When Hf₂B₂O₇ in P2₁/m is calculated with DFT-HSE06, the calculated band gap is 6.64 eV.

We ran r²SCAN+rVV10 on Pd₄Au₃Bi in I4/mmm and found that its calculated band gap is 0.00 eV.

When ThBPO₃N₂ in P2₁/c is calculated with DFT-HSE06, the calculated band gap is 4.98 eV.

When BaSrGaTaO6 in F-43m is calculated with DFT-HSE06, the calculated band gap is 5.55 eV.

When LiCa₃Cu₁₂O₁₆ in Fm3̄ is calculated with DFT-HSE06, the calculated band gap is 0.00 eV.

We ran DFT-HSE06 on K₂Ca₃Co₈Ge₈ in I4/mmm and found that its calculated band gap is 0.00 eV.

We ran DFT-HSE06 on LuTiO₃ in Cc and found that its calculated band gap is 1.21 eV.

Experimentally, As2S3 (amorphous) has an optical gap of 2.28 eV (300 K, photon energy where absorption coefficient is 100 cm-1, optical absorption). When anorpiment (As2S3) in P-1 is calculated with an optimally tuned hybrid with spin-orbit coupling, the calculated band gap is 2.95 eV.

We ran DFT-HSE06 on Si₄O₇S₂ in C2/c and found that its calculated band gap is 3.18 eV.

In the lab, ZnSnP2 (chalcopyrite, I-42d) shows a band gap of 1.45 eV. When ZnSnP2 in Cm is calculated with DD-RSH-CAM with spin-orbit coupling, the calculated band gap is 1.22 eV.

We ran DFT-HSE06 on Cs₂Rb₁₁Ag₂P₅ in P6₃/mmc and found that its calculated band gap is 0.78 eV.

When HfSn₄O₁₀ in Pmma is calculated with DFT-HSE06, the calculated band gap is 2.92 eV.

We ran DFT-r2SCAN on Mg₃TeO₆ in C2/c and found that its calculated band gap is 3.41 eV.

We ran DFT-HSE06 on Si₅O₉Te in P2₁ and found that its calculated band gap is 4.22 eV.

When TlNbO₄ in P2/c is calculated with DFT-HSE06, the calculated band gap is 3.56 eV.

When Cu₁₂Ga₅Al₇S₂₄ in P1 is calculated with DFT-HSE06, the calculated band gap is 2.79 eV.

As measured, PdSe (P42/m) has a band gap of 0.2 eV (B34, polycrystal, thermal gap, n-type). We ran r²SCAN+rVV10 on PdSe in P42/m and found that its calculated band gap is 0.00 eV.

We ran DFT-HSE06 on BaCaCdGa₂GeO₈ in Pc and found that its calculated band gap is 4.23 eV.

We ran DFT-r2SCAN on LaInPb₅ in Cm and found that its calculated band gap is 0.00 eV.

We ran DFT-HSE06 on Ba₂Ca₃O(O₂)₄ in C2 and found that its calculated band gap is 5.40 eV.

When NaReO₄ in I4₁/a is calculated with DFT-HSE06, the calculated band gap is 5.14 eV.

We ran DFT-HSE06 on K₂SrO₂ in Pbcn and found that its calculated band gap is 3.25 eV.

We ran DFT-HSE06 on ScGa₁₅O₂₄ in R3 and found that its calculated band gap is 4.76 eV.

We ran DFT-r2SCAN on TiAuB in P3̄m1 and found that its calculated band gap is 0.00 eV.